Simulation summary

3C-SiC (F-43m) at a substitutional Zn doping level of 7.6×10²⁰/cm³ (1.56% of Si sites), regularly spaced neutral dopants, constrained to the pristine r2SCAN cell, no SO coupling / DFT-r2SCAN (remark: not checked against measurements) / energy shift of the bottom of the conduction band on doping, with the cores of the host atoms lined up 0.075 eV / unfolded weight at the conduction band edge E_c 98 % / Zn character at the bottom of the conduction band 1.1 % / minority-minus-majority spin splitting of the conduction band minimum (CBM) 0.008 eV